First-principles data

compound, space group, system, functional, remark, result
V2Pt2Se5Te3, P3m1, NM calculation, LDA, doubtful: it includes the strain energy of another functional's geometry, ΔE with respect to the FM-initialized state 75.57 meV per V atom
NbIrCo2, Amm2, "+2% [010] uniaxial strain, lateral dimensions fixed", mBEEF, -, electronic density of states near the Fermi level (within about 0.2 eV) 0.743 states/eV per atom
AlB4NP4, R3m, at 5 gigapascals, r2SCAN, -, density ρ 2.982 g/cc; mean distance to the closest neighbouring atom 1.884 Å; shortest P–X distance (X in the first shell) 1.924 Å; longest center-to-vertex distance in the P coordination polyhedron 1.950 Å; relative change in volume ΔV/V0 -3.370 %
Ni5Au2Sb, I4/mmm, -, r2SCAN, -, "elastic stiffness constant C33 206.1 GPa; elastic stiffness constant C44 88.64 GPa; Poisson's ratio from the Hill-averaged bulk and shear moduli 0.374; speed of sound (longitudinal, polycrystalline) 4.468 km s⁻¹; aggregate shear-wave velocity VS 2.006 km s⁻¹; Debye temperature ΘD from the average sound velocity 284.6 K"
ZrMo2SnSe8, P2/m, at 2 gigapascals, HSE06, -, electronic density of states near the Fermi level (within about 0.4 eV) 0.203 states/eV per atom
Mn5Fe2Pt3, P4/mmm, in the Mn5Fe2Ni3 lattice, PBEsol+DMFT, -, calculated bandgap 0.00 eV
Nb2WMoSe8, Pmm2, -, r2SCAN+D3(BJ), -, cell length a 3.379 Å; b-axis length 12.91 Å; unit cell dimension c 5.857 Å; density ρ 7.131 g/cc; mean distance to the closest neighbouring atom 2.558 Å
La2Pd4CuGa3, P-4m2, -, PET-OMat-S (machine-learned potential), -, polycrystalline shear modulus in the Voigt-Reuss-Hill approximation 11.91 GPa; Hill-averaged Young's modulus 34.30 GPa; elastic stiffness constant C11 114.7 GPa; elastic stiffness constant C12 74.04 GPa; elastic stiffness constant C13 90.95 GPa; elastic stiffness constant C33 120.0 GPa
TiBi, P63/mmc, initially NiAs-type, PBEsol, -, calculated bandgap 0.00 eV
Sr2Pd3CuBi4, P-4m2, uniaxial strain ∥ [100]: -0.8%, HSE06, -, calculated bandgap 0.00 eV
CdMoIr2, P4/mmm, -, LDA, -, calculated bandgap 0.00 eV
TaPd6Zn, P4/mmm, at 9 gigapascals, HSE06, doubtful, electronic density of states near the Fermi level (within about 0.2 eV) 0.227 states/eV per atom